PBEsol on r2SCAN geometries predicts that an Ru atom inserted into amorphous Ru50Ti50 (initially placed in the largest voids and relaxed, averaged over sites) (remark: not checked against measurements; a learned potential made the glass; the glass settled further at some sites; some hops end in hardly any well) has a saddle-point energy of the lowest-barrier hop relative to bulk Ru of 0.89 eV.
r2SCAN meta-GGA predicts that an Ge atom inserted into amorphous Ir45Ta55 (initially placed in the largest voids and relaxed, averaged over sites) (remark: not checked against measurements; a learned potential made the glass; some hops end in hardly any well) has a saddle-point energy of the lowest-barrier hop relative to bulk Ge of 1.13 eV.
PBEsol on r2SCAN geometries gives an In atom inserted into amorphous Ni55W45 (initially placed in the largest voids and relaxed, averaged over sites) (remark: not checked against measurements; a learned potential made the glass; other atoms move most in some hops; some hops end in hardly any well) a saddle-point energy of the lowest-barrier hop relative to bulk In of 2.94 eV.
r2SCAN meta-GGA predicts that an Pd atom inserted into amorphous TiB2 (initially placed in the largest voids and relaxed, averaged over sites) (remark: this method missed its lab check; a learned potential made the glass; the glass settled further at some sites; an estimate, as the glass settled further at some sites; single hops understate the barrier to diffusion) has a saddle-point energy of the lowest-barrier hop relative to bulk Pd of 1.37 eV.
RPBE on r2SCAN geometries predicts that an Ga atom inserted into amorphous Pd80Si20 (initially placed in the largest voids and relaxed, averaged over sites) (remark: not checked against measurements; a learned potential made the glass; other atoms move most in some hops) has a saddle-point energy of the lowest-barrier hop relative to bulk Ga of -0.16 eV.
PBEsol on r2SCAN geometries gives an Ge atom inserted into amorphous Ni50Zr50 (initially placed in the largest voids and relaxed, averaged over sites) (remark: not checked against measurements; a learned potential made the glass; other atoms move most in some hops) a saddle-point energy of the lowest-barrier hop relative to bulk Ge of -0.14 eV.
PBEsol on r2SCAN geometries gives an Sb atom inserted into amorphous W2C (initially placed in the largest voids and relaxed, averaged over sites) (remark: the same calculation in r2SCAN missed its lab check; a learned potential made the glass; other atoms move most in some hops; an estimate, as the glass settled further at some sites; single hops understate the barrier to diffusion) a saddle-point energy of the lowest-barrier hop relative to bulk Sb of 4.78 eV.
r2SCAN meta-GGA predicts that an extra Ti atom in amorphous W39Si23N38 (relaxed from the largest voids, mean over sites) (remark: this method missed its lab check; a learned potential made the glass; an estimate, as the glass settled further at some sites; the glass settled further at some sites; single hops understate the barrier to diffusion) has a saddle-point energy of the lowest-barrier hop relative to bulk Ti of 0.05 eV.